{"compound": "cubic AlAs", "space_group": "F-43m", "system": "(111) coherent twin boundary, rotation-type twin, free-carrier density 2×10²⁰ e⁻/cm³", "method": "r²SCAN", "expansion normal to the fault [Å]": 0.01}